[r²SCAN] K₂MoO₄ (space group Pna2₁, orthorhombic): E_f = -2.3 eV/atom [experiment: K2MoO4 (C2/m): formation enthalpy = -1498.7 kJ/mol (298 K)]
[r²SCAN] CeAgSi (space group P-62m, hexagonal): calculated band gap Eg = 0.0 eV
[r2SCAN+rVV10] La2IrSn (space group I4/mmm): density ρ = 9.39 g/cm^3, E_hull (compound itself excluded from the hull) = 306 meV per atom, cohesive energy Ec = 5.44 eV/atom, D(EF) = 0.75 per eV per atom
[r2SCAN+rVV10] CdI2-type MgBr₂: density ρ = 3.85 g/cm^3, E_hull (compound itself excluded from the hull) = -929 meV per atom [experiment: density = 3.72 g/cm³ (given as specific gravity)]